DFT results

r²SCAN predicts that SnGe₆C in No. 6 has a ⟨dNN⟩ for Ge of 2.248 Å.